orthorhombic TaNiGa (Pnma, No. 62) | DFT (r2SCAN) | ρ_calc 12.20 g/cm^3 | signed distance to the hull of all other phases (positive above) 50 meV per atom | atomisation energy per atom 5.50 eV/atom | total DOS at the Fermi energy 0.17 per eV per atom
rhombohedral BN (R3m, No. 160) | r²SCAN+rVV10 | K0 395 GPa; vs expt.: BN (cubic, F-43m): bulk modulus 369 GPa